First-principles data

Hf4SSe6Te [Cm, no. 8] by optB88-vdW (remark: doubtful: it includes the strain energy of another functional's geometry) → ΔEf -1.41 eV atom⁻¹